Calculated properties

crystal; space group; theory; result
Hf4Ir3Cu; Pmm2; r2SCAN; density of states at the Fermi energy 0.54 per eV per atom
tetragonal TiVAl6; P4/mmm; r2SCAN; average interband dielectric loss factor ε″ over the 800–2500 nm band 35
rhombohedral ordered Ca2Mg0.5Zn0.5Ga; R-3m; r2SCAN; "V_zz at the Mg nucleus -0.16 ×10²¹ V/m²; η_Q(Mg) 0.00; absolute value of eQV_zz/h at the magnesium nucleus 0.772 MHz; maximum magnesium nuclear quadrupole resonance (NQR) frequency 0.232 MHz; V_zz at the Zn nucleus 0.89 ×10²¹ V/m²; η_Q(Zn) 0.00"
monoclinic Sn3MoF9; Cc; r2SCAN+U; average electron effective mass 1.50 m0
rhombohedral Ba2EuTaO6; R-3; r2SCAN; "average Ba Bader charge 1.58 e; average Eu Bader charge 2.06 e; average Ta Bader charge 3.00 e; average O Bader charge -1.37 e"
tetragonal La2Ni3GaSi4; P-4m2; r2SCAN; "ε′(633 nm) 2.8; ε_2 at 633 nm 17"
trigonal KLiTeCl6; P312; HSE06; calculated energy band gap 3.80 eV
tetragonal CsBrCl; I4/mmm; r2SCAN+rVV10; "mean Cs Bader volume 38.3 Å³; mean Br Bader volume 38.6 Å³; mean Cl Bader volume 34.8 Å³"
triclinic Yb3AuO6; P-1; r2SCAN; "shortest Au–O distance 1.99 Å; shortest Yb–O distance 2.18 Å"
Rh2PdIn4; I4/mmm; r2SCAN; "shortest Pd–In distance 2.77 Å; shortest Rh–In distance 2.77 Å"
triclinic C6H18N4O7S2; P-1; r2SCAN+rVV10; E(VB) − E(VB−1) 0.03 eV
Nb5Pt4Zn; P4/mmm; r2SCAN; "elastic constant C11 427 GPa; elastic constant C12 89.9 GPa; elastic constant C13 153 GPa; elastic constant C33 373 GPa; elastic constant C44 151 GPa; elastic constant C66 51.4 GPa"